CdMg₃Sr₂ [R3̄m] by r2SCAN meta-GGA -> formation energy per atom -0.18 eV/atom
Na2ZnSn3 [Cm] by r2SCAN meta-GGA -> formation energy per atom -0.18 eV/atom
AsBaMgPSr [Cmc2₁] by r²SCAN+rVV10 -> formation energy per atom -1.22 eV/atom
CoNiSc₂ [P4/mmm] by r2SCAN meta-GGA -> formation energy per atom -0.40 eV/atom
F₅KW [C2/c] by r²SCAN+U -> formation energy per atom -2.87 eV/atom
strontium scandate (SrSc₂O₄) [C2/c] by r2SCAN meta-GGA -> formation energy per atom -3.62 eV/atom
AgCl₅TlY [C2/c] by r²SCAN+rVV10 -> formation energy per atom -1.80 eV/atom
C₈H₆N₂O₄ [C222₁] by r²SCAN+rVV10 -> formation energy per atom -0.26 eV/atom
Al₃IrNi₂Ti₃ [P6̄2m] by r2SCAN meta-GGA -> formation energy per atom -0.64 eV/atom
Cr₅Fe₂MnNb₄ [Amm2] by r2SCAN meta-GGA -> formation energy per atom 0.12 eV/atom
Br₂FIn [Immm] by r²SCAN+rVV10 -> formation energy per atom -1.61 eV/atom
Br₈Cs₃HgTl₃ [R3̄m] by r²SCAN+rVV10 -> formation energy per atom -1.26 eV/atom
In₈NiSc₂ [P4/mmm] by r2SCAN meta-GGA -> formation energy per atom -0.34 eV/atom
Y12Ni6Ge [Im-3] by r2SCAN meta-GGA -> formation energy per atom -0.35 eV/atom
K2Li2SeS [P4mm] by r2SCAN meta-GGA -> formation energy per atom -1.41 eV/atom
olivine CoMgO₄Si by r²SCAN+U -> formation energy per atom -2.61 eV/atom
Cl₈KNaTl₂ [I4̄] by r²SCAN+rVV10 -> formation energy per atom -1.37 eV/atom
I₆In₂PuRb [R3] by r²SCAN+rVV10 -> formation energy per atom -1.07 eV/atom
AuSnZr₆ [Pm3̄] by r2SCAN meta-GGA -> formation energy per atom -0.41 eV/atom
Fe₅Zn₃ [Pmm2] by r2SCAN meta-GGA -> formation energy per atom 0.03 eV/atom
AsLiS₄Zn [I4̄] by r2SCAN meta-GGA -> formation energy per atom -0.64 eV/atom
LaPaS₃ [Pnma] by r2SCAN meta-GGA -> formation energy per atom -2.20 eV/atom
BrLaO₇Pb₆ [Cmcm] by r²SCAN+rVV10 -> formation energy per atom -1.70 eV/atom
KO₆ScSe₂ [Pnma] by r2SCAN meta-GGA -> formation energy per atom -1.91 eV/atom